Computed values

Crystal & Space group & Case & Theory & Remark & Result \\
\hline
a-SiO$_2$ (4.1 OH/nm²) & - & band of the N-C stretch of CH3 bonded to N (mixed with the N-C stretch of CH2 bonded to C and N; one mode per cell) at the reacting site after the step O-H* + (O)2Hf(NEtMe)2* → (O)3Hf(NEtMe)* + HNEtMe (earlier: Hf(NEtMe)4 binds at O-H and loses NEtMe as HNEtMe, then the grafted group loses NEtMe as HNEtMe to another O-H), cell area 1.5 nm² & DFT-PBEsol & one small patch, and a learned potential made the glass; the product may have lower forms & mean length of the bonds involved in the stretch 1.449 Å \\
wurtzite AlN & P6$_3$mc & iridium atom occupying an aluminum lattice site, net magnetization 0 μB (q = +2), 1 μB (q = +1) & HISS & such barriers missed their lab check, and real ones can be far lower & classical barrier for hole capture at charge state +1 (configuration-coordinate diagram) 0.40 eV; nonradiative hole capture barrier in the Marcus approximation, charge state +1 before capture 0.33 eV \\
amorphous InGaO_x (In/Ga = 3/1) & - & O atom (bonded to 4 In; 3.74 Å from the defect) at an O vacancy (charge 0; the missing O was bonded to 3 In; nearest metals In at 1.6 Å, In at 2.2 Å, In at 2.6 Å, In at 2.8 Å and Ga at 3.0 Å) & LAK on r2SCAN geometries & such values missed their lab check; a learned potential made the glass & ¹⁷O quadrupolar coupling constant C_Q 2.26 MHz \\
an O vacancy with added 2 H near the interface of amorphous La2O3 on amorphous HfO2 & - & 0.5 Å into the amorphous HfO2 from interface 1 & hybrid DFT (HSE06) & one site in one model; not checked against measurements & E$_b$ relative to 2 free H atoms (positive if bound), at fixed charge q = 0 6.56 eV; E$_b$ relative to 2 free H atoms (positive if bound), at fixed charge q = -1 6.42 eV; E$_b$ relative to 2 free H atoms (positive if bound), at fixed charge q = -2 6.72 eV; E$_{bind}$(2 H) referenced to free atoms, positive for binding, at E$_F$ = E$_C$ of a-La$_2$O$_3$ 6.72 eV \\
Ge diffusion along the coincidence interface of Rh(111) with O-terminated α-quartz SiO2(0001) & - & matched at 13:4 surface cells, rotated by 13.9°, SiO2 strained by -1.5% and -1.5% & DFT-PBEsol & the same calculation in r2SCAN missed its lab check; an idealized interface; metastable, as the host can rebuild around the defect & activation energy Q for diffusion parallel to [$\bar{1}$01], incl. any defect formation 2.07 eV; activation energy Q for diffusion parallel to [1$\bar{2}$1], incl. any defect formation 2.07 eV; activation energy difference relative to bulk diffusion, along the easiest direction -1.38 eV; activation enthalpy of s·δ·D$_{gb}$ relative to volume diffusion, lowest-energy direction -2.10 eV \\
monoclinic ZrO$_2$ & - & bismuth atom occupying a zirconium lattice site, net magnetization 1 μB (q = 0), 0 μB (q = -1) & DFT (r2SCAN) & one charge is never the lowest (negative U); this method missed its lab check & (0/1-) charge transition level above the VBM 1.27 eV; (0/1-) charge transition level below the CBM 2.89 eV \\
(100)-oriented Si$_{0.5}$Ge$_{0.5}$ with a bare surface (tilted dimers, p(2×2) superstructure) & - & surface Ge atom (bonded to 3 Si, and to Si of the adsorbate; 0.5 Å below the adsorbate-free surface's top heavy atom) beside reacted SiF4 (split into F3Si (on Ge) and F (on Si)), surface coverage 0.82 nm⁻² & r2SCAN ΔSCF on r2SCAN+rVV10 geometries & its lab check passed, but had no case like this; one random arrangement of the alloy; a 3p hole stands in for the 3d one; other products may be lower & Ge 3d5/2 binding energy (referenced to the vacuum level of the adsorbate-free surface, calibrated to one measured line) 34.15 eV; Ge 3d5/2 CLS relative to the substrate component 0.24 eV; ΔBE_initial(Ge 3d5/2) vs. substrate peak 0.08 eV; final-state contribution to the Ge 3d5/2 core-level shift relative to the substrate peak 0.16 eV \\
aluminum cluster (n = 3) on a monolayer MoTe$_2$ support & - & most stable structure located, not reacted with the substrate & r2SCAN+rVV10 & this method missed its lab check & binding energy per atom relative to isolated adatoms (positive = bound) 0.45 eV; energy cost of splitting off one atom as an isolated adatom 1.00 eV; E$_{form}$ per atom (vs. bulk metal) 1.85 eV; E$_{bind}$ per atom, free-atom reference (positive = stable) 1.89 eV \\
As dangling bond (back-bonded to two Ga and one Al) near the Al$_2$O$_3$/As-terminated GaAs(001) interface & - & 1.0 Å into the GaAs from interface 2, the lower As-terminated (001) face of GaAs against Al2O3, total charge +1, reaction: among the atoms of As-H, a step that breaks As-H and forms As-H and As-As & hybrid DFT (HSE06) & one path at one site in one model; the atom ends bonded to another, not bare; not checked against measurements & ΔE = E$_{final}$ − E$_{initial}$ -0.43 eV \\
the aqueous cleavage of the Si-Si bond of Si(OH)3-SiH2SiH3 (a cluster model of silicon) by F⁻ & - & 3 further explicit waters, etchant at 1 mol/L, associative path & ωB97M-V/SMD//B3LYP-D4 & this method missed its lab check & electronic part (gas phase) of the Gibbs activation barrier at 25 °C -117.5 kJ/mol; ΔΔG‡_solv (continuum model, 25 °C) 74.2 kJ/mol; ZPE part of the Gibbs barrier (25 °C) 18.7 kJ/mol; thermal correction to ΔH‡ at 25 °C (ZPE not included) -6.3 kJ/mol; −TΔS contribution to ΔG‡ at 25 °C 69.9 kJ/mol \\
hydroxylated hexagonal La$_2$O$_3$(0001) (10.0 OH/nm²) & - & Cl atom (in Cl3Zr; bonded to Zr, and to La of the surface; accepting 2 H bonds from O; one of 2 alike) of the adsorbed product of the step O-H* + ZrCl4 → O-ZrCl3* + HCl, surface coverage 0.83 nm⁻² & r2SCAN on r2SCAN+rVV10 geometries & one of several forms of this termination; the surface is metastable, as it has a lower form; the product may have lower forms & ground-state partial charge on Cl from Bader analysis -0.74 e; initial-state ΔBE(Cl 2p3/2) range across like atoms (max − min) 0.17 eV \\
w-ZnO with Li at 4.17% of the metal sites and charge-balancing vacancies at 2.08% of the O sites & - & single-domain, fully relaxed Zn$_{46}$Li$_2$O$_{47}$ supercell, one special quasi-random structure & hybrid DFT (HSE06) & not checked against measurements & stiffness matrix element C11 197 GPa; stiffness matrix element C12 111 GPa; stiffness matrix element C13 96 GPa; stiffness matrix element C33 199 GPa; stiffness matrix element C44 40 GPa \\
Al3 In1 P4 & P$\bar{4}$3m & ruthenium atom occupying an indium lattice site, ordered phase of the alloy & DFT (r2SCAN) & the spin is unsure & no. of unpaired electrons for defect charge +1 0.0; no. of unpaired electrons for defect charge 0 1; no. of unpaired electrons for defect charge -1 2; no. of unpaired electrons for defect charge -2 3; μ_Ru in the PAW sphere at defect charge state q = 0 0.52 μB; μ_Ru in the PAW sphere at defect charge state q = -1 1.07 μB \\
Ti & P6$_3$/mmc & free-standing wire, 0.78 nm across and running along [10$\bar{1}$0],, 14 atoms per unit cell & RPBE on rescaled r2SCAN geometries & this method missed its lab check on elements' work functions; partly reconstructed from the ideal cut & Φ 3.51 eV \\
*HCHO → *HCO + *H on Ru(0001) predosed with oxygen to 11.8 atoms nm⁻² & - & surface cell area 1.02 nm² & optB88-vdW//rev-vdW-DF2 & the same calculation in rev-vdW-DF2 missed its lab check on clean surfaces' barriers; the barrier may be too high, as the path starts above the reactants' lowest state; any barrier to entering the layer is left out & transition-state energy relative to the gas-phase reactant 0.25 eV \\
the reaction AlCl2* + CuCl* → AlCl3* + Cu* on Al/Cu-terminated η2-CuAl(001) (axes b < c < a) & - & - & optB88-vdW//rev-vdW-DF2 & this method puts whole depositions too far uphill & reaction energy relative to isolated adsorbed species, without coadsorbate interactions 0.02 eV \\